Calculated properties

Within DFT-PBEsol, Ni8N (space group Fm-3m) is found to have a c44 of 87.86 GPa, a largest atomic spin magnetic moment of 0.604 μ_B, a MAE per atom (> 0 for easy axis) of 0.000 meV per atom, a uniaxial magnetocrystalline anisotropy constant K_u (positive for easy axis) of 0.000 MJ/m³, an orbital magnetic moment μ_L of the most magnetic species of 0.021 μ_B and a Hill-averaged Poisson ratio of 0.353.
Within PET-OMat-S (machine-learned potential), Ca2MgPt4Ge3 (space group P-4m2) (-2% isotropic strain within the (110) plane) is found to have an E_strain of 1.781 meV per atom and an average in-plane stress (tensile positive) of -0.789 GPa.
Within DFT-r2SCAN, Sr4Ga2Ge2BiAs (space group Pm) (fixed Sr4Al2Ge2BiAs cell) is found to have a calculated electronic band gap of 0.0 eV.
Within DFT (LDA), MgPd3 (space group Pmmn) (external pressure of 12 GPa) is found to have a density of states within about 0.2 eV of the Fermi energy of 0.743 states/eV per atom.